Calculated properties

Bi2Ge3O9 (P6_3/m), Si(Ge) center, on 1 of 6 sublattice sites; LDA (remark: doubtful: it includes the strain energy of another functional's geometry); ΔE_sub -3.55 eV
Zr5FeSb3 (P6_3/mcm), Mn(Fe) center, on 1 of 4 sublattice sites; HSE06 (remark: doubtful); ΔE_sub 0.63 eV
A15 V3Sn (Pm-3n), Ag substituting for V, 1 in 24; r2SCAN; ΔE_sub 0.91 eV
iron disilicide (FeSi2) (P4/mmm), Ru(Fe) center, on 1 of 8 sublattice sites; PBEsol; ΔE_sub 0.32 eV
ordered Sn0.125Si0.375Ge0.5 (Fmm2), Bi(Sn) center, on 1 of 4 sublattice sites; MACE-MPA-0 (machine-learned potential); ΔE_sub 0.58 eV
W2MoReS8 (Imm2), Ta(W) center, on 1 of 4 sublattice sites; rVV10; ΔE_sub -1.14 eV
MgCoGe (P4/nmm), Ir(Co) center, on 1 of 8 sublattice sites; MACE-MPA-0 (machine-learned potential); ΔE_sub -0.50 eV
AuCu2InSn4 (P-3m1), Pd(Cu) center, on 1 of 8 sublattice sites; MS-B86bl (remark: doubtful: it includes the strain energy of another functional's geometry); ΔE_sub -1.16 eV
V2Pt2S3Se5 (Cm), Cl substituting for S (site 2 of 3), 1 in 6; r2SCAN+D3(BJ); ΔE_sub 0.00 eV
Sc6MoAs2 (P-62m), Mn substituting for Sc (12-fold site), 1 in 18; r2SCAN+rVV10 (remark: doubtful: it includes the strain energy of another functional's geometry); ΔE_sub 0.63 eV
Zr3Ta4C7 (C2/m), Ti(Zr) center (site 1 of 2), on 1 of 9 sublattice sites; optB88-vdW (remark: doubtful: it includes the strain energy of another functional's geometry); ΔE_sub 0.30 eV
W3Mo2S7Se3 (Cm), N substituting for S (site 5 of 7), 1 in 14; optB88-vdW (remark: doubtful: it includes the strain energy of another functional's geometry); ΔE_sub 1.54 eV
kawazulite (Bi2Te2Se), Si(Se) center, on 1 of 7 sublattice sites; rVV10; ΔE_sub 2.85 eV
H8CdCuO4Cl4 (P-1), Br substituting for Cl (2-fold site), 1 in 12; LDA (remark: doubtful: it includes the strain energy of another functional's geometry); ΔE_sub 0.57 eV
BaFeAl3 (Pm-3m), Mn substituting for Fe, 1 in 7; HSE06 (remark: doubtful: it includes the strain energy of another functional's geometry); ΔE_sub 0.70 eV
Ag5Cu (Amm2), Pt(Cu) center, on 1 of 6 sublattice sites; LDA (remark: doubtful: it includes the strain energy of another functional's geometry); ΔE_sub -0.43 eV
1T-platinum(IV) selenide, In(Pt) center, on 1 of 9 sublattice sites; LDA (remark: doubtful: it includes the strain energy of another functional's geometry); ΔE_sub 0.44 eV
Pd5CdP (P4/mmm), As(P) center, on 1 of 4 sublattice sites; SevenNet-0 (machine-learned potential); ΔE_sub 0.50 eV
Al3PSb2 (P3m1), Si(P) center (site 2 of 2), on 1 of 8 sublattice sites; PBEsol; ΔE_sub 1.53 eV
Ca8PtIn2 (P-1), Ga substituting for In, 1 in 6; PBEsol; ΔE_sub 0.20 eV
FeGa3 (P42/mnm), Ru substituting for Fe, 1 in 8; HSE06 (remark: doubtful: it includes the strain energy of another functional's geometry); ΔE_sub -2.21 eV
PtAg3 (Pm-3m), Al(Pt) center, on 1 of 8 sublattice sites; r2SCAN; ΔE_sub -0.30 eV
CsCl-type IrAl, Pt(Ir) center, on 1 of 16 sublattice sites; r2SCAN; ΔE_sub 0.62 eV
Hf2Ni3Cu4 (C2/m), Zr(Hf) center, on 1 of 8 sublattice sites; LDA (remark: doubtful: it includes the strain energy of another functional's geometry); ΔE_sub 0.15 eV
La4AuBr5 (C2/m), Te(Br) center (site 2 of 3), on 1 of 15 sublattice sites; PBEsol (remark: doubtful: it relaxed to a cell whose proportions differ from the given one's by over 8%); ΔE_sub 1.09 eV
Mo3RuCo2Si3 (P3m1), Ga(Si) center (next to 3 Co, 3 Mo, 1 Ru and 3 Si), on 1 of 12 sublattice sites; PBEsol; ΔE_sub 0.65 eV
HfZr2Se3Te3, As substituting for Te (site 3 of 3) in a sheet, 1 in 9; HSE06 (remark: doubtful: it includes the strain energy of another functional's geometry); ΔE_sub 1.07 eV
Sr2AgGa3 (Fmmm), Si(Ga) center (site 1 of 2), on 1 of 18 sublattice sites; HSE06; ΔE_sub -0.06 eV
wurtzite ZnO (P63mc), Nb substituting for Zn, 1 in 18; optPBE-vdW; ΔE_sub 0.76 eV
Sc2GeTe (P6_3/mmc), P(Ge) center, on 1 of 8 sublattice sites; PBEsol; ΔE_sub -1.66 eV
W3P (C2), As(P) center, on 1 of 8 sublattice sites; PBEsol; ΔE_sub 1.68 eV
ordered PtS0.8SeTe0.2 (P3m1), Al(Pt) center (site 3 of 5), on 1 of 15 sublattice sites; rev-vdW-DF2 (remark: doubtful: it includes the strain energy of another functional's geometry); ΔE_sub -1.44 eV